First-principles data

| Formula | Case | Theory | Remark | Reaction energy (from the separated reactants to the adsorbed products) [eV] |
|---|---|---|---|---|
| amorphous Ta2O5 with 4.7 OH per nm², carrying the product of O-H* + Ru(EtCp)2 → O-Ru(EtCp)* + EtCpH | reaction Ru(EtCp)* + H2 → RuH* + EtCpH, 1.27 nm² cell | optB88-vdW//r2SCAN+rVV10 | not checked against measurements; one patch of a glass that a learned potential made; other bonds change too; the slab has a lower form | 0.31 |